{"compound": "low-density amorphous InGaZnO4 (5.24 g/cm³)", "system": "O atom (bonded to 1 In, 1 Ga and 2 Zn at 1.90 to 2.33 Å), no defects, quench #2", "method": "r2SCAN with semicore states", "remark": "such values missed their lab check; a learned potential made the glass", "¹⁷O quadrupole coupling constant (C_Q) [MHz]": 1.60}